adsorbed AlH(CH₃) splitting into adsorbed AlH and CH₃ on the η2-CuAl(001) slab (Al/Cu-terminated, axes b < c < a) by RPBE//rev-vdW-DF2 (remark: the barrier may be too low, as DFT didn't follow the whole path) -> activation barrier from the adsorbed reactant 1.00 eV
AlSb(110) surface without adsorbates, neutral Ge atom on Al's site, 1.61 nm² surface cell by r2SCAN+rVV10 (remark: this method missed its lab check) -> segregation energy from the sixth atomic layer to the top atomic layer (negative if favourable) -0.68 eV, segregation energy from the sixth atomic layer to the second atomic layer (negative if favourable) -0.12 eV, segregation energy from the sixth atomic layer to the third atomic layer (negative if favourable) -0.18 eV, segregation energy from the sixth atomic layer to the fourth atomic layer (negative if favourable) -0.01 eV
GaAs(110) with all Ga on-top sites singly occupied by OH and all As on-top sites by H, band of the antisymmetric C-H stretch of CH3 bonded to Si (6 modes per cell) at the reacting site after the step O-H* + SiMe3(NMe2) → O-SiMe3* + HNMe2, cell area 1.4 nm² by rev-vdW-DF2 (remark: the product may have lower forms) -> harmonic wavenumber (intensity-weighted mean) 3000 cm-1
In-Zn-O in the amorphous phase (In:Zn at. ratio 2:1), Zn atom (neighbours O at 1.90, 2.03 and 2.06 Å; H at 1.70 Å; nearest metal Zn at 2.83 Å; 1.7 Å from the defect) at two interstitial H from a split H2 (charge 0; as one H on metal and a hydroxyl; the metals nearest to either H are Zn at 1.7 Å, In at 2.1 Å, In at 2.6 Å, In at 2.8 Å and In at 2.9 Å) by LAK ΔSCF on r2SCAN geometries (remark: not checked against measurements; a learned potential made the glass) -> core-level Zn 2p binding-energy shift (relative to its element's mean in the defect-free film) 0.09 eV
amorphous In-Ga-Zn oxide (In:Ga:Zn = 2:3:1), O atom (of a hydroxyl; neighbours Ga at 1.88 Å (which has 4 O), In at 2.15 Å (6 O); H at 0.975 Å; 0.98 Å from the defect) at interstitial H (charge +1; as a hydroxyl; nearest metals Ga at 2.4 Å, Ga at 2.6 Å, In at 2.7 Å, Ga at 2.8 Å and Ga at 3.0 Å) by r2SCAN (remark: not checked against measurements; a learned potential made the glass; without the cell's charged background, about 0.2 eV higher per unit of positive charge; with the core hole its sign may differ) -> initial-state O 1s binding-energy shift (relative to its element's mean in the defect-free film) 1.07 eV, initial-state O 1s binding-energy shift (relative to the same atom without the defect) 1.05 eV
MgZn3Se4 (P-43m), interstitial Si, an ordered alloy, in the growth that favours it most, with chemical potentials relative to the elements of 0 eV for Si by r2SCAN with HSE06 band edges (remark: a lower state may be missing; an unsure finite-size correction; not checked against measurements) -> formation energy with Fermi level at valence band top (charge +3) 0.84 eV
GaAlAs₂ (P-4m2) with a substitutional Zn concentration of 3.4×10²⁰/cm³ (3.12% of Al lattice sites), chemically ordered alloy, periodic neutral impurities, r2SCAN lattice of the undoped host, spin-orbit coupling neglected by LAK on r2SCAN geometries (remark: the same calculation in HSE06 missed its lab check) -> rise of the absorption edge (undoped host with as many holes in rigid bands) 0.153 eV, optical effective mass (undoped host with as many holes in rigid bands) 0.483 m_e, unscreened plasma energy (undoped host with as many holes in rigid bands) 0.988 eV
Ga-Zn-O in the amorphous phase (Ga:Zn at. ratio 5:1), O atom (bonded to 3 Ga at 1.83 to 1.95 Å) (the highest in coupling of 3 such), pristine, quenched model 4 by LAK on r2SCAN geometries (remark: such values missed their lab check; a learned potential made the glass) -> quadrupole coupling C_Q of ¹⁷O 5.09 MHz
In-Ga-O in the amorphous phase (In:Ga at. ratio 1:5), O atom (bonded to 3 Ga; 3.00 Å from the defect) at an O vacancy (charge 0; the missing O was bonded to 1 In and 2 Ga; nearest metals In at 1.8 Å, Ga at 1.8 Å, Ga at 3.0 Å, Ga at 3.1 Å and Ga at 3.5 Å) by r2SCAN (remark: such values missed their lab check; a learned potential made the glass) -> quadrupole coupling C_Q of ¹⁷O 4.27 MHz, field-gradient asymmetry η 0.71
dissociation of adsorbed SiCl₂CH₃ into adsorbed SiClCH₃ and Cl on the Si/Ti-terminated Ti₅Si₃(0001) surface by optB88-vdW//rev-vdW-DF2 (remark: the same calculation in rev-vdW-DF2 missed its lab check; the program warned about an electronic state; no saddle was found on the path) -> energy of the proposed path's top above the adsorbed reactant 0.56 eV
amorphous In-Ga-Zn-O (In:Ga:Zn = 10:1:1), O atom (bonded to 3 In at 2.08 to 2.10 Å), pristine, quenched model 7 by LAK on r2SCAN geometries (remark: such values missed their lab check; a learned potential made the glass) -> quadrupole coupling C_Q of ¹⁷O 3.99 MHz
fully dehydroxylated α-quartz SiO₂(0001) (siloxane-terminated), band of the antisymmetric deformation of CH3 bonded to Si (6 modes per cell) at the reacting site after the step SiMe3(NMe2) → SiMe3* + NMe2*, cell area 1.4 nm² by r2SCAN+rVV10 (remark: such values missed their lab check in r2SCAN+rVV10; the product may have lower forms) -> harmonic wavenumber of the band's lowest mode 1428 cm-1, harmonic wavenumber of the band's highest mode 1455 cm-1